DFT results

compound	symmetry	system	theory	remark	result
β-Ga2O3	C2/m, monoclinic	As(O), O sublattice position coordinated by 4 Ga atoms, mean separation 2.01 Å, total spin magnetization 1 μB (charge state +4), 0 μB (charge state +3)	HISS + one-dimensional multiphonon theory with HSE06 coupling	it has rearranged away from the named sites; one charge is never the lowest (negative U); an unsure charge correction; one vibration describes it poorly; other routes probably dominate; such values missed their lab check badly, and real capture can be far faster	direct multiphonon capture cross-section at 300 K (electron capture at charge +4) 4.6e-21 cm²
gas-phase abstraction pathway from RhH(CO)4 + CH3 to Rh(CO)4 + CH4	-	-	ωB97M-V//ωB97X-D3(BJ)	this method missed its lab check on transition metals' reaction enthalpies	reaction enthalpy at 298 K -150.7 kJ/mol; Gibbs energy of reaction at 100 °C and 1 bar -149.2 kJ/mol; Gibbs energy of reaction at 200 °C and 1 bar -148.4 kJ/mol; Gibbs energy of reaction at 300 °C and 1 bar -147.2 kJ/mol; Gibbs energy of reaction at 400 °C and 1 bar -145.9 kJ/mol
SiH3F_ads → SiH3_ads + F_ads on silicon-terminated Mo5Si3(110)	-	-	harmonic transition-state theory on RPBE//rev-vdW-DF2	it probably has a faster way to split	log10 of the forward rate constant in s⁻¹ (200 °C) -1.4; log10 of the forward rate constant in s⁻¹ (300 °C) 1.1; log10 of the forward rate constant in s⁻¹ (400 °C) 2.9; log10 of the backward rate constant in s⁻¹ (300 °C, per site at unit coverages) -0.2; log10 of the reaction probability per collision from the gas (300 °C) -10.1
cubic AsB	F-43m, cubic	As(B), global-minimum configuration found for each charge state	DFT-HSE06	not checked against measurements	transition level above valence band (+2/+1) 0.81 eV; pressure coefficient of the transition level's height above the valence band (+2/+1) 3 meV/GPa; pressure coefficient of the transition level's depth below the conduction band (+2/+1) -10 meV/GPa
N on O's site in amorphous In-Zn oxide (In:Zn = 1:5)	-	at an O site originally bonded to Zn at 1.94 Å, Zn at 1.94 Å, Zn at 2.03 Å, Zn at 2.14 Å	DFT-r2SCAN	a learned potential made the glass; not checked against measurements, and a related check on crystals missed; a single hole may be bound too weakly; one site in one model	transition level below conduction band (+1/0) 0.67 eV; transition level above valence band (+1/0) 0.20 eV
the gas-phase dissociation TiCl4(PH3) → TiCl4 + PH3	-	-	B2GP-PLYP-D3(BJ)//ωB97X-D3(BJ)	not checked against measurements	bond dissociation energy at 0 K 0.25 eV
free-standing (001) slab of polar orthorhombic (Pca21) HfO2 with 7 cation layers	-	without surface passivation, polar axis along [001], surfaces designated by the film's polarization as cut	r²SCAN+rVV10	not checked against measurements; the film left that phase as it relaxed, and what it became depends on the search	mean cation Bader charge in cation layer 1 (counted from the polarization's positive face) 2.59 e; mean cation Bader charge in cation layer 2 (counted from the polarization's positive face) 2.65 e; mean cation Bader charge in cation layer 3 (counted from the polarization's positive face) 2.65 e; mean cation Bader charge in cation layer 4 (counted from the polarization's positive face) 2.65 e; mean cation Bader charge in cation layer 5 (counted from the polarization's positive face) 2.65 e; mean cation Bader charge in cation layer 6 (counted from the polarization's positive face) 2.63 e
O_Ir in IrAl(110) (Al/Ir-terminated, site depth 0.3 Å)	-	optimized geometry has O off its nominal site	r²SCAN+rVV10 on rescaled rev-vdW-DF2 geometries	the same calculation in rev-vdW-DF2 missed its lab check on pure metals; metastable, as the impurity lies lower away from the site	substitution energy (O taken from gaseous H2O minus H2, Ir returned to solid Ir) 1.48 eV; segregation energy (from the like site 4.4 Å deep, negative if this site is favored) -1.10 eV
an interstitial O2 molecule in amorphous In2O3	-	charge 0, as a triplet O2 molecule, with O bonded to no metal, and O bonded to no metal	DFT-r2SCAN	a learned potential made the glass	O-O bond length 1.208 Å; highest harmonic wavenumber of the defect's atoms, with the host held 1543 cm-1; mean Bader charge of that O -0.07 e
gaseous W(NtBu)2	-	name: bis(tert-butylimido)tungsten	PBE0-D3(BJ)//ωB97X-D3(BJ)	not checked against measurements	vertical ionization energy 6.51 eV; adiabatic ionization energy 6.46 eV; vertical electron affinity 1.00 eV; adiabatic electron affinity 1.18 eV; anion vertical detachment energy 1.43 eV
bare tungsten(110)	-	tetrakis(dimethylamido)molybdenum adsorbed on a full inhibitor layer of acetic acid (bound by AcOH → C2H3O2* + ½ H2; 7.4 per nm²), less one molecule per cell,, surface cell area 1.48 nm²	optB88-vdW//r²SCAN+rVV10	not checked against measurements	molecular adsorption energy (negative if bound) -0.60 eV
α-Al2O3	-	C(O), q = -2, defect density 1×10²⁰ cm⁻³, without phonon-carrier scattering, orientational average	HSE06 (partly with r²SCAN force constants) + T-matrix and Boltzmann transport	the same calculation in r2SCAN missed its lab check on dopants that give free carriers; the change in the bonds probably reaches beyond the atoms calculated	lattice thermal conductivity at 300 K (with only the defect's mass change) 37.2 W/(m K)